Calculated properties

oxygen-deficient ferroelectric o-phase ZrO2 (Pca2_1), uncompensated, O-site vacancy fraction 3.12%, in its most stable orientation for a coherent match to the (001) plane of the polar polymorph under 0% biaxial strain, Zr32O62 supercell by HSE06 on r2SCAN+rVV10 geometries (remark: not checked against measurements) => ΔE_HOMO relative to the polar Pca2_1 film, aligned at the anions 0.00 eV, ΔEC relative to the polar Pca21 film (aligned at the anions) 0.00 eV
monoclinic hafnium oxide, Cu at an interstitial site neighboring Ba on the Hf site, charge +1, spin 1, about C1 symmetry, nucleus: Hf with 7 O at 2.03 to 2.37 Å, 3.35 Å from the atom with the most spin by PBEsol on HSE06 geometries (remark: hardly checked against measurements for such a metal; the isotropic part lacks core polarization) => isotropic component of the ¹⁷⁷Hf hyperfine tensor -8.97 MHz, axial part (A∥ − A_iso)/2 of the ¹⁷⁷Hf hyperfine tensor 0.19 MHz